Simulation summary

## tetragonal Zn2SiTe4(001) surface (I-4, tetragonal)
r2SCAN+rVV10 results
remark: about 0.5 eV more on a face of like energy
semilocal ionisation energy: 5.02 eV
semilocal electron affinity: 3.81 eV

## orthorhombic LaAg(CO3)2(110) surface (Pmc21, orthorhombic)
r2SCAN+rVV10 results
semilocal ionisation energy: 4.03 eV
semilocal electron affinity: 1.18 eV

## monoclinic Na2VO3(10-1) surface (C2/m, monoclinic)
r2SCAN+rVV10 results
semilocal ionisation energy: 3.27 eV
semilocal electron affinity: 2.38 eV

## RbCrV2O7 (P2/c), (001) surface
r2SCAN+rVV10 results
semilocal ionisation energy: 5.69 eV
semilocal electron affinity: 4.38 eV